DFT (LDA) run on Sn4Ge3Si3 (space group Imm2), -4.5% biaxial strain in the (001) plane, other dimensions held finished: calculated bandgap = 0.00 eV